LiBePO$_4$ (R3) by r²SCAN => computed direct gap E$_g$^dir 7.17 eV
NaAuF$_6$ (R$\bar{3}$) by r²SCAN => computed direct gap E$_g$^dir 2.89 eV